According to r²SCAN+rVV10, Cu2MnHfS4 (Pmc2_1) has a net spin moment of 0.00 μB per atom. At the r2SCAN level, AgInS2 (R-3m) shows a shear elastic modulus of 20 GPa and an elastic modulus of 55 GPa. At the r2SCAN level, NiAl3O6 (P1) shows a shear elastic modulus of 133.5 GPa and an elastic modulus of 339 GPa. According to r2SCAN, Zr6Ta2NbC2N7 (P6_3mc) has a ρ_calc of 8.89 g/cm3, an energy relative to competing phases of 41 meV atom⁻¹, a cohesive energy (E_coh) of 7.41 eV/atom and a total density of states (TDOS) at EF of 0.23 per eV per atom. At the PBEsol level, Pt3S2 (Pnnm) shows an average volume per atom of 16.4 Å³ per atom. At the r2SCAN level, Bi2TeO6 (Cmce) shows a ρ_calc of 8.81 g/cm3, an energy relative to competing phases of 8 meV atom⁻¹ and a cohesive energy (E_coh) of 3.91 eV/atom. According to r²SCAN+U+rVV10, CoMo2F12 (P-1) has an average volume per atom of 12.9 Å³ per atom. According to r2SCAN, Zr5Os3C (P4/mmm) has a ρ_calc of 11.10 g/cm3, an energy relative to competing phases of 42 meV atom⁻¹, a cohesive energy (E_coh) of 7.34 eV/atom and a total density of states (TDOS) at EF of 0.48 per eV per atom.